DFT results

formula & space group & system & method & remark & result \\
\hline
Ca$_2$Ag$_2$STeF$_2$ & P4mm & - & rev-vdW-DF2 & - & Voigt–Reuss–Hill shear modulus 28.79 GPa; E$_{Hill}$ 75.09 GPa; c$_{11}$ 112.7 GPa; c$_{12}$ 43.27 GPa; c$_{13}$ 46.30 GPa \\
CeMnNiGe$_2$ & I$\bar{4}$m2 & - & DFT-r2SCAN & doubtful & volume per atom 17.7 Å3/atom \\
YScO$_4$ & Cm & under biaxial strain of -0.5% in the (001) plane & DD-r2SCANH & - & computed minimum direct band gap 6.362 eV \\
cubic Laves phase TiCo$_2$ & - & - & DFT-r2SCAN & - & incompressibility 228 GPa \\
In$_6$PAs$_5$ & C222 & - & GFN1-xTB (tight binding) & - & min. optical phonon freq. at Γ (imag. as negative) 13.19 cm⁻¹ \\
Ti$_2$MnPt$_2$CoAl$_2$ & C2 & - & PET-OMat-S (machine-learned potential) & not the ground state & ΔH$_f$ -0.75 eV atom⁻¹ \\
C$_{20}$H$_{20}$F$_6$O$_4$PS$_{12}$ & P$\bar{1}$ & under 1 GPa & r2SCAN+D3(BJ) & - & min. optical phonon freq. at Γ (imag. as negative) 38.81 cm⁻¹ \\
Mn$_5$Al$_6$ & Immm & - & r2SCAN+rVV10 & - & volume per atom 14.1 Å3/atom \\
Sr$_4$Sb$_2$S & I4/mmm & - & DFT-r2SCAN & - & harmonic average of the effective mass of holes over crystal directions 0.379 m_e; Voigt–Reuss–Hill shear modulus 19.59 GPa; E$_{Hill}$ 49.76 GPa; Hill-averaged Poisson ratio 0.270; polycrystalline longitudinal sound velocity 3.939 km s⁻¹ \\
RhCuO$_3$ & C2/m & keeping the CoCuO$_3$ lattice & TASK & doubtful: the average over energy may be far from the value at the Fermi level itself, and can even change the other way & density of states within about 0.2 eV of the Fermi energy 0.564 states/eV per atom \\
iodine trichloride & P$\bar{1}$ & under 1 GPa & r2SCAN+rVV10 & doubtful & CBM effective mass 0.60 m_e \\
RuCoSi & P4/nmm & - & r2SCAN-L & - & density of states within about 0.2 eV of the Fermi energy 0.898 states/eV per atom; spin polarization around the Fermi energy 18.69 %; largest local magnetic moment (spin contribution) 0.626 μB \\
Ag$_2$MnGeSe$_4$ & I$\bar{4}$2m & - & DFT-HSE06 & - & volume per atom 25.9 Å3/atom \\
Pb$_3$Hg$_2$S$_4$Te & Imm2 & - & DFT-HSE06 & - & ρ$_{calc}$ 6.324 g/cm^3; mean distance to the closest neighbouring atom 2.720 angstrom; cell parameter a 4.405 angstrom; unit cell dimension b 4.668 angstrom; cell parameter along the c axis 32.66 angstrom; average of the 4 shortest interatomic distances from the Pb site 2.894 angstrom \\
GaBSb$_2$ & R3m & - & DFT-r2SCAN & - & ρ$_{calc}$ 5.766 g/cm^3; mean distance to the closest neighbouring atom 2.402 angstrom; cell parameter a 4.023 angstrom; cell parameter along the c axis 39.96 angstrom; average distance from the Sb site to the atoms in its nearest-neighbour shell 2.463 angstrom \\
L11 PtCu & - & under biaxial strain of -0.8% in the (10$\bar{1}$0) plane & PET-OMAD-S (machine-learned potential) & - & strain energy per atom 1.837 meV per atom; half-trace of the in-plane stress tensor (compression negative) -2.794 GPa \\
Pb$_2$MgSn$_2$S$_5$ & R$\bar{3}$m & - & DFT-HSE06 & - & computed energy band gap 0.33 eV \\
Y$_5$Ge$_2$O$_{12}$ & C2/m & - & AM05 & doubtful: it includes the strain energy of another functional's geometry & ΔH$_f$ -2.95 eV atom⁻¹ \\
L12-ordered Cu$_3$Ag & - & - & DFT (LDA) & - & density of states within about 0.2 eV of the Fermi energy 0.291 states/eV per atom; Voigt–Reuss–Hill shear modulus 52.56 GPa; E$_{Hill}$ 143.1 GPa; c$_{11}$ 201.1 GPa; c$_{12}$ 157.5 GPa; c$_{44}$ 93.39 GPa \\
ordered In$_{0.75}$Al$_{0.25}$P$_{0.75}$Sb$_{0.25}$ & Pm & - & DFT-HSE06 & - & computed minimum direct band gap 0.426 eV \\
magnesium metagermanate & P2$_1$/m & [010] axis strained uniaxially by -1.5% & LMBJ & - & CBM effective mass 0.53 m_e \\
Ga$_3$N$_2$P & R32 & - & DFT-r2SCAN & - & harmonic average of the effective mass of holes over crystal directions 2.059 m_e \\
NiPd2Fe & P4/mmm & +1% biaxial strain in the (001) plane & DFT (LDA) & - & total magnetic moment per atom 1.12 μ_B/atom \\
ordered Sr$_2$Zn$_{0.5}$Cd$_{0.5}$Si$_2$OS$_6$ & P$\bar{4}$ & [100] axis strained uniaxially by +1% & DFT-PBEsol & - & strain energy per atom 0.428 meV per atom; uniaxial stress (tension positive) 0.617 GPa \\
Pb$_2$MgSe$_3$ & Immm & under biaxial strain of +3% in the (001) plane & DFT-HSE06 & - & cell parameter a 4.268 angstrom; unit cell dimension b 6.220 angstrom; cell parameter along the c axis 12.46 angstrom; ρ$_{calc}$ 6.784 g/cm^3; mean distance to the closest neighbouring atom 2.890 angstrom; shortest Se–X distance (X in the first shell) 2.796 angstrom \\
ordered Rb$_2$K$_4$Sb$_{0.5}$As$_{0.5}$Bi & Imm2 & under 2 GPa & DFT-HSE06 & - & computed minimum direct band gap 0.706 eV \\
Y$_2$Ag$_4$In$_3$ & P$\bar{3}$m1 & - & DFT-r2SCAN & - & volume per atom 21.6 Å3/atom \\
AgNa$_4$Cl$_5$ & Immm & keeping the KNa$_4$Cl$_5$ lattice & DFT-r2SCAN & - & incompressibility 19 GPa \\
CoNi$_4$Fe$_3$ & I4/mmm & - & EAM (force field) & - & incompressibility 149 GPa \\
Ca$_2$Si$_3$O$_8$ & C2/m & under biaxial strain of +1% in the (001) plane & DFT-HSE06 & - & energy at which optical absorption first reaches 10 per micrometre 7.990 eV; reflectivity R(λ = 589 nm) 6.668 %; real part of the complex refractive index at 589 nm 1.696; extinction coefficient at 589 nm 0.000; real part of the complex refractive index at 193 nm 1.875; extinction coefficient at 193 nm 0.001 \\
HfPd$_2$Cu & P4/mmm & - & DFT-PBEsol & - & volume per atom 15.1 Å3/atom \\
Li$_9$NSe$_3$ & Pm$\bar{3}$m & - & DFT-PBEsol & - & volume per atom 14.0 Å3/atom \\